{"compound": "Cu-doped (21-31) twin boundary in hcp Ru", "system": "substitutional at Ru site, 1.07 solute atoms/nm²", "method": "r²SCAN", "shortest Cu-Ru distance [Å]": 2.40, "Bader charge of the Cu solute [e]": 0.02, "expansion normal to the boundary, relative to the clean one [Å]": -0.03}